Calculated properties

Task: estimate the r2SCAN-L result for a sheet of PtTa2S2Se4 (space group C2/m) (1 layer) (remark: doubtful: it includes the strain energy of another functional's geometry).
Answer: enthalpy of formation -0.8 eV per atom

Task: estimate the HSE06 result for Nb2TiN3 (space group P-6m2, #187) (remark: doubtful: it includes the strain energy of another functional's geometry).
Answer: enthalpy of formation -1.3 eV per atom

Task: estimate the PBEsol result for CdSiSbAs (space group I212121, #24).
Answer: enthalpy of formation 0.0 eV per atom

Task: estimate the PET-OMat-S (machine-learned potential) result for Al5Cu2Ni2Ru (space group P4/mmm, #123).
Answer: enthalpy of formation -0.5 eV per atom

Q: What does rev-vdW-DF2 give for InAlGa6Se4S4 (space group Cm, #8)?
A: The enthalpy of formation is -0.7 eV per atom.

Q: What does PBEsol give for Sn2In3Mg (space group Cmmm, #65)?
A: The enthalpy of formation is 0.0 eV per atom.

Q: What does r2SCAN give for Al2Cu2Ni (space group Cm, #8)?
A: The enthalpy of formation is -0.3 eV per atom.

Task: estimate the PBEsol result for In2SrBa2AsP3 (space group Cm, #8).
Answer: enthalpy of formation -0.8 eV per atom

Q: What does r2SCAN give for Ga4Ti8CN3 (space group P-3m1, #164)?
A: The enthalpy of formation is -1.2 eV per atom.

Q: What does PET-OMat-S (machine-learned potential) give for Pt3Co (space group P4/mmm, #123)?
A: The enthalpy of formation is -0.1 eV per atom.

In experiments on WLa2O6 (phase not stated), the formation enthalpy is -2807 kJ/mol.
Q: What does HSE06 give for WLa2O6 (space group P21/c, #14)?
A: The enthalpy of formation is -3.0 eV per atom.

Task: estimate the MACE-MPA-0 (machine-learned potential) result for In4AgRh5 (space group P4/mmm, #123).
Answer: enthalpy of formation -0.3 eV per atom